Calculations on beryllium on the gallium site paired with manganese on the gallium site in wurtzite GaN (charge -1, spin 2, about Cs symmetry, nucleus: Ga with 4 N at 1.93 to 1.95 Å, 3.19 Å from the atom with the most spin, mean of 2 alike) with DD-PBE0 on HSE06 geometries yield a CQ(⁶⁹Ga) of -5.82 MHz and an atomic spin population (Voronoi partitioning) of 0.010 electrons.